crystal	symmetry	system	theory	calculated band gap [eV]	measured
tetragonal Al2GaP2As	No. 119	biaxially strained by +1.5% in the (001) plane	HSE06 hybrid DFT	2.06	-
orthorhombic ScLuTe2BrCl	No. 25	-	r2SCAN meta-GGA	0.82	-
trigonal SnPb2Se2Te	No. 164	+4.5% (10-10) biaxial strain, out-of-plane dimension fixed	HISS	0.65	-
GeO2	I4/m	-	DFT-LDA	2.93	GeO2 (rutile, P42/mnm): band gap = 4.68 eV